First-principles data

Within rev-vdW-DF2, the loss of one Br atom from adsorbed MoO2Br2 to the Mo(110) surface, leaving MoO2Br* and Br*, at an oxygen precoverage of 10.7 atoms per nm² (cell cross-section 1.12 nm^2) (remark: the layer has a lower arrangement that the search missed; the barrier may be too high, as the path starts above the reactants' lowest state; the layer rearranges into a higher form than its reference, and a lower one may exist) is found to have a transition-state Mo–Br bond length for the bond being broken of 3.23 Å, a magnitude of the imaginary vibrational wavenumber at the saddle point, slab kept rigid of 64 cm-1, a Bader charge on the adsorbate in the transition state (net) of -1.25 e and a ZPE correction to the forward barrier of -0.03 eV.
Within rev-vdW-DF2, the reaction Mo(NH)Br3* → Mo(NH)Br2* + Br* on Mo/N-terminated β-Mo2N(001) (remark: the program warned about an electronic state) is found to have a transition-state Mo–Br bond length for the bond being broken of 3.38 Å, a magnitude of the imaginary vibrational wavenumber at the saddle point, slab kept rigid of 47 cm-1, a Bader charge on the adsorbate in the transition state (net) of -1.27 e and a ZPE correction to the forward barrier of -0.01 eV.
the reaction MoOBr3* → MoOBr2* + Br* on Si-terminated tetragonal MoSi2(112) was studied in rev-vdW-DF2, where its transition-state Mo–Br bond length for the bond being broken equals 2.89 Å, its magnitude of the imaginary vibrational wavenumber at the saddle point, slab kept rigid equals 32 cm-1, its Bader charge on the adsorbate in the transition state (net) equals -2.04 e and its ZPE correction to the forward barrier equals 0.01 eV.